{"compound": "GeH4 adsorbed on the clean Ta(110) surface", "system": "coverage 0.81 per nm², reacted: split into GeH (on Ta) and 3 × H (on Ta), 3 Ge-H bonds opened", "method": "vdW-DF2", "shortest adsorbate–surface Ge–Ta distance [Å]": 2.64}